Computed values

* α-quartz SiO₂, complex formed by a B-on-Si substitution and a H interstitial, charge 0, C1 symmetry, local vibrational mode: the 6th highest of 7, in a phonon gap: r²SCAN (remark: its lab check passed, but had no case like this) harmonic wavenumber 922 cm-1, harmonic wavenumber (¹⁰B in place of ¹¹B at the defect's B) 925 cm-1